Simulation summary

crystal, lab value, theory, formation energy from the elements [eV per atom]
greenockite (cadmium sulfide), "formation enthalpy -161.9 kJ/mol, or -0.839 eV/atom (greenockite, 298.15 K)", DFT-r2SCAN, -0.81